Sc2C3N6 (space group C2/m)
functional: HSE06+BSE
lowest direct exciton binding energy: 0.670 eV
photon energy of the first optically allowed exciton resonance: 2.616 eV
photon energy at which the absorption coefficient reaches 10 μm⁻¹: 2.538 eV
reflectance (589 nm): 19.77 %
n(589 nm): 2.601